First-principles data

diamond (C), substitutional vanadium dopant, charge -1, spin 1, about Td symmetry, nucleus: C with 4 C at 1.52 to 1.54 Å, 5.06 Å from the atom with the most spin, mean of 12 alike
functional: DD-PBE0 on HSE06 geometries
A_iso(¹³C): 0.74 MHz
b(¹³C) (where A∥ = a + 2b): 0.11 MHz
spin density integrated over the atom's Voronoi cell: 0.001 electrons

4H-SiC, pair made of beryllium replacing silicon and aluminum replacing silicon, 4H polytype, charge 0, spin 1/2, on the hexagonal site of Si and the quasi-cubic site of Si, about Cs symmetry, nucleus: C with 1 Be at 1.80 Å and 3 Si at 1.87 to 1.89 Å, 3.16 Å from the atom with the most spin
functional: PBEsol on HSE06 geometries
remark: the ground state is unsure; a mean over unlike nuclei or directions; may be spin-contaminated; rough, as it's sensitive to the k-mesh
A_iso(¹³C): 3.67 MHz
b(¹³C) (where A∥ = a + 2b): -0.69 MHz